{"formula": "α-cristobalite SiO2(101) with 4.9 single silanols per nm²", "case": "band of the Si-O stretch of OH bonded to Si (mixed with the motion of the slab's own bonds; 2 modes per cell) at the reacting site before the step O-HfCl3* + NH3 → O-HfCl2(NH2)* + HCl (earlier: HfCl4 binds at O-H and loses Cl as HCl), 1.6 nm² cell", "xc": "PBEsol", "mean bond distance of the stretching bonds [angstrom]": 1.623}